First-principles data

According to r2SCAN, the V-In compound V<sub>2</sub>In (I4/mmm) has a room-temperature resistivity of 16.5 μΩ-cm.
According to r2SCAN, TiIr<sub>3</sub>O<sub>8</sub> (titanium iridium oxide) (R-3) has a room-temperature resistivity of 47.6 μΩ-cm.
At the PBEsol level, the Hf-W compound HfW<sub>3</sub> (P4/mmm) (same cell size and shape as HfNb<sub>3</sub>) shows a room-temperature resistivity of 14.3 μΩ-cm.
At the PBEsol level, Zr<sub>2</sub>CN (Pmmn) (same cell size and shape as Nb<sub>2</sub>CN) shows a room-temperature resistivity of 7.8 μΩ-cm.
At the PBEsol level, TaW2MoP4 (Pmm2) shows a room-temperature resistivity of 17.2 μΩ-cm.
At the PBEsol level, In (indium) (I4/mmm) shows a room-temperature resistivity of 7.5 μΩ-cm. Experiment gives it a resistivity of 8.75 μΩ cm (298 K, high purity).
At the r2SCAN level, CaZnSi (calcium zinc silicide) (I4<sub>1</sub>md) shows a room-temperature resistivity of 39.5 μΩ-cm.
At the PBEsol level, TaRhCu2 (I4/mmm) shows a room-temperature resistivity of 36.9 μΩ-cm.
According to r2SCAN, the Zr-Mo-Cu compound Zr<sub>2</sub>MoCu (Fm-3m) has a room-temperature resistivity of 19.7 μΩ-cm.
According to PBEsol, TiNbAlC (P-3m1) has a room-temperature resistivity of 19.9 μΩ-cm. As measured, TiNbAlC (P63/mmc) has a resistivity of 78 μΩ cm (300 K).
According to PBEsol, the Ni-Rh-Zn compound NiRh<sub>2</sub>Zn<sub>3</sub> (P4/mmm) has a room-temperature resistivity of 5.8 μΩ-cm.
At the PBEsol level, LaAuZn2Ge (I4mm) shows a room-temperature resistivity of 25.3 μΩ-cm.
At the r2SCAN level, Y<sub>3</sub>TeS<sub>2</sub> (P-3m1) shows a room-temperature resistivity of 89.4 μΩ-cm.
At the PBEsol level, Y2LuInO (P4/mmm) shows a room-temperature resistivity of 29.5 μΩ-cm.
According to r2SCAN, TiV<sub>2</sub>RuN<sub>4</sub> (titanium vanadium ruthenium nitride) (P-3m1) has a room-temperature resistivity of 43.3 μΩ-cm.
According to r2SCAN, CaRhCu4 (F-43m) (on the lattice of CaAgCu4) has a room-temperature resistivity of 36.8 μΩ-cm.
At the r2SCAN level, the Sr-Pt-Au compound Sr<sub>2</sub>PtAu (P4/mmm) shows a room-temperature resistivity of 13.7 μΩ-cm.
According to r2SCAN, LuNi4Ga (F-43m) has a room-temperature resistivity of 33.6 μΩ-cm.
At the r2SCAN level, NiCaAsN (P4/nmm) shows a room-temperature resistivity of 40.3 μΩ-cm.
According to r2SCAN, the Pt-Ag-Cu compound PtAgCu (I4mm) has a room-temperature resistivity of 3.4 μΩ-cm.
According to PBEsol, V2NbCN2 (Imm2) has a room-temperature resistivity of 27.2 μΩ-cm.
According to r2SCAN, WVCN (Pmn2<sub>1</sub>) (remark: doubtful) has a room-temperature resistivity of 21.4 μΩ-cm.
At the PBEsol level, Nb4CN3 (Amm2) shows a room-temperature resistivity of 16.9 μΩ-cm.
At the PBEsol level, the Ca-Mg compound Ca<sub>5</sub>Mg (P4/mmm) shows a room-temperature resistivity of 16.2 μΩ-cm.
According to PBEsol, the Mg-Cu-Ag compound Mg<sub>4</sub>CuAg<sub>2</sub> (R-3m) has a room-temperature resistivity of 6.5 μΩ-cm.
At the PBEsol level, ScLuAsTe (R3m) shows a room-temperature resistivity of 32.7 μΩ-cm.
At the r2SCAN level, the Mo-Cu compound MoCu<sub>4</sub> (I4/mmm) shows a room-temperature resistivity of 7.8 μΩ-cm.
According to r2SCAN, the Mg-Sc-Ta compound MgScTa (P3m1) has a room-temperature resistivity of 52.6 μΩ-cm.
According to r2SCAN, the Ca-Mg-Li compound CaMgLi (I4mm) has a room-temperature resistivity of 14.3 μΩ-cm.
At the PBEsol level, the Sr-La compound SrLa (P-3m1) shows a room-temperature resistivity of 158.7 μΩ-cm.
At the PBEsol level, the Cu-Zn compound Cu<sub>2</sub>Zn<sub>3</sub> (P-3m1) (same cell size and shape as Cu<sub>2</sub>Al<sub>3</sub>) shows a room-temperature resistivity of 10.0 μΩ-cm. In experiments on unstrained Cu0.4Zn0.6 (alloy, γ, I-43m), the resistivity is 12 μΩ cm (298 K, approximate, read from composition curve).
At the PBEsol level, TaV<sub>5</sub>C<sub>3</sub> (tantalum vanadium carbide) (R3) (same cell size and shape as TaNb<sub>5</sub>C<sub>3</sub>) (remark: doubtful) shows a room-temperature resistivity of 163.1 μΩ-cm.